r2SCAN meta-GGA run on Ag6Sn (#166) finished: heat of formation = 0.04 eV per atom
r2SCAN meta-GGA run on CoRuPS (#31) finished: modulus of rigidity (G) = 67 GPa, Young's modulus (Y) = 174 GPa
r2SCAN meta-GGA run on L12 Ni3Pt (Pm-3m), (110) surface finished: work function Φ = 4.58 eV
r2SCAN meta-GGA run on LiTi3N4 (#65) finished: magnetic moment = 0.00 μB per atom
r2SCAN meta-GGA run on ScIr2Al (#225) finished: modulus of rigidity (G) = 120 GPa, Young's modulus (Y) = 303 GPa
Boltzmann equation in PET-MAD, on a structure that the potential relaxed and DFT didn't run on Cs2YReN4 (Pmn21), temperature: 300 finished: directionally averaged lattice contribution to the thermal conductivity at 300 K (MLFF + BTE) = 0.97 W/m·K, maximum directional lattice thermal conductivity κ_lat at T = 300 K (BTE with MLIP force constants) = 1.08 W/m·K, smallest principal value of the MLIP-based BTE lattice thermal conductivity tensor at 300 K = 0.80 W/m·K, max-to-min anisotropy ratio of the phonon thermal conductivity at 300 K from BTE calculations with a machine-learned force field = 1.35, mean lattice contribution to the thermal conductivity at 300 K with all elements monoisotopic (Boltzmann equation, machine-learnt potential) = 0.97 W/m·K, mean ratio of phonon linewidth to phonon frequency at 300 K from the Boltzmann equation with MLIP force constants = 2.87 %
r²SCAN+rVV10 run on (SF3)(BF4) (#23), (312) facet finished: E_surf = 0.07 J/m2
r²SCAN+rVV10 run on CdI (P63/mmc), temperature: 300 finished: maximum directional lattice thermal conductivity at 300 K from the Boltzmann transport equation with r2SCAN = 1.23 W/m·K, isotopically pure average lattice thermal conductivity at 300 K (r2SCAN, BTE) = 1.01 W/m·K, τ_4ph⁻¹/τ_tot⁻¹ for heat-carrying modes (r2SCAN-BTE, T = 300 K) = 25.5 %, phonon mean free path at which the normalized cumulative κL reaches 0.5 (BTE with r2SCAN, T = 300 K) = 28.6 nm, a-axis lattice thermal conductivity at 300 K (r2SCAN, phonon BTE) = 1.23 W/m·K, lattice thermal cond. κ_latt ∥ b (T = 300 K, r2SCAN, Boltzmann eq.) = 1.23 W/m·K
r²SCAN+rVV10 run on stibiotantalite (TaSbO4), (011) facet finished: E_surf = 1.11 J/m2
r²SCAN+rVV10 run on ZnIr2Se4 (Fd-3m) finished: heat of formation = -0.47 eV per atom
r2SCAN meta-GGA run on Y4InAlSi4 (310) surface (#83) finished: E_surf = 1.08 J/m2
r²SCAN with the coupling to phonons run on Rb3KBa2Cu2 (#156), spin-orbit: if heavy finished: γ (r2SCAN, with SOC correction if any) = 17.94 mJ/(mol K²)